DFT results

Within r2SCAN+rVV10, a surface O atom (bonded to 4 In; 1.8 Å below the surface's top heavy atom; one of 9 alike) of fluorinated (111) face of bixbyite-structured In2O3 carrying 3.4 bridging fluorine atoms per square nanometer is found to have a shortest O–In bond length of 2.07 Å and a max. O-In bond distance of 2.37 Å.